First-principles data

According to r2SCAN+rVV10, a monoclinic InO4W(010) slab (P2_1/c) (7.2 Å thick film) has a density of states within about 0.2 eV of the Fermi level of 0.378 states/eV per atom.
According to DFT-HSE06, Au5Cu2 (C2/c) (remark: doubtful: it includes the strain energy of another functional's geometry) has an energy of formation of 0.0 eV per atom.
At the DFT-r2SCAN level, monoclinic Cu4Hf2Ni3 (C2/m) shows a shortest distance between two atoms of 2.360 Å.
At the r2SCAN+D3(BJ)-ATM level, a neutral hafnium-on-platinum antisite defect (site 1 of 2) in trigonal HfPt4Se10 (P-3m1) (calculated in a cell of 45 atoms) shows a density of states within about 0.4 eV of the Fermi level of 0.153 states/eV per atom.
According to DFT (LDA), palladium incorporated on the gallium sublattice in hexagonal gallium telluride (1-in-16 replacement) has a density of states within about 0.4 eV of the Fermi level of 0.170 states/eV per atom.
At the PET-MAD-S 1.6 (machine-learned potential) level, a neutral selenium vacancy in tetragonal Pb7S5Se2 (I4/mmm) (28-atom supercell, referenced to the pure elements) shows a defect formation energy of 2.4 eV.
At the TM level, monoclinic AuPd4Pt3 (C2/m) shows a density of states within about 0.4 eV of the Fermi level of 1.501 states/eV per atom.
At the DFT-PBEsol level, a neutral nickel vacancy (11-fold site) in hexagonal Ge4HfNi6 (P-6m2) (33-atom supercell, referenced to the pure elements) shows a defect formation energy of 1.2 eV.
According to DFT-PBEsol, MgNi4Ga3 (R-3m) has a density of states within about 0.4 eV of the Fermi level of 0.480 states/eV per atom.
At the MGGAC level, a monoclinic pentamagnesium digallide(001) slab (C2/c) (11.3 Å thick film) shows a work function of 3.9 eV.
At the AM05 level, a neutral hafnium-on-platinum antisite defect in orthorhombic AlHf2Pt2Sb (Fdd2) (24-atom supercell, referenced to the pure elements) (remark: doubtful: it includes the strain energy of another functional's geometry) shows a defect formation energy of 6.5 eV.
According to DFT-HSE06, a neutral barium vacancy (14-fold site) in tetragonal Ba2N4TiZr (P4mm) (calculated in a cell of 32 atoms) (remark: doubtful: the moment doesn't fit the electron count, so bands are partly filled on this k-mesh) has a calculated widest gap near the Fermi level of 1.634 eV, a calculated gap between filled and empty levels of 0.000 eV, a net spin moment of the cell of 0.998 μB and a largest spin moment on one atom of 0.108 μB.
According to DFT-r2SCAN, iron incorporated on the molybdenum sublattice (next to 6 Al and 8 Mo) in tetragonal Al3Mo4 (I4/mmm) (1-in-20 replacement) has a lattice constant a of 3.204 Å, a lattice constant c of 20.59 Å, a mean distance from the doped site to its 14 nearest neighbours of 2.843 Å and a change in volume per atom of -1.284 %.
According to DFT-r2SCAN, a neutral sodium vacancy in trigonal Na2O2Sr (P-3m1) (45-atom supercell, referenced to the pure elements) has a defect formation energy of 2.7 eV.
According to DFT-r2SCAN, ruthenium incorporated on the cadmium sublattice in rock salt cadmium sulfide (Fm-3m) (1-in-27 replacement) (remark: doubtful) has a net spin moment of the cell of 0.496 μB and a largest spin moment on one atom of 0.342 μB.
According to DFT-r2SCAN, an orthorhombic Al2B2Ru3(100) slab (Cmmm) (7.6 Å thick film) has a work function of 4.4 eV.
According to DD-PBE0, Hg substituting for Zn in Ag2ZnSiS4 (Pc) (1 in 4) has a calculated widest gap near the Fermi level of 2.745 eV and a calculated gap between filled and empty levels of 2.745 eV. In the lab, undoped Ag2ZnSiS4 (Pc) shows an optical gap of 3.28 eV.
According to DFT-PBEsol, a neutral oxygen vacancy (next to 3 Mg and 1 Ti) in monoclinic Mg4O8SiTi (C2/m) (28-atom supercell, referenced to the pure elements) has a defect formation energy of 6.3 eV.
According to SOGGA, gold incorporated on the palladium sublattice (site 1 of 3) in monoclinic Ca6Pd5 (C2/m) (1-in-15 replacement) has a density of states within about 0.4 eV of the Fermi level of 0.395 states/eV per atom.
At the PET-OMat-S+D3(BJ) (machine-learned potential) level, monoclinic Ba4Bi2S (C2/m) shows a lowest optical phonon at the zone centre (negative if imaginary) of 40.51 cm⁻¹.
According to N12, the (010) surface of AuCuNi3Sn2 (Cm) (9.8 Å film) has a work function of 4.2 eV.
According to DFT-PBEsol, rhombohedral Cd3Ga3V (R-3m) has a calculated band gap of 0.0 eV.
At the DFT (LDA) level, a monoclinic potassium hexafluoroarsenate(010) slab (C2/m) (11.5 Å thick film) (remark: doubtful: it includes the strain energy of another functional's geometry) shows a surface energy of 0.1 J/m².
At the DFT-r2SCAN level, tin incorporated on the gallium sublattice (next to 3 As and 1 Sb) in orthorhombic Al2As3Ga5Sb4 (Imm2) (1-in-10 replacement) shows a lattice constant a of 4.287 Å, a lattice constant b of 29.57 Å, a lattice constant c of 5.954 Å, a mean distance from the doped site to its 4 nearest neighbours of 2.729 Å and a change in volume per atom of 2.593 %.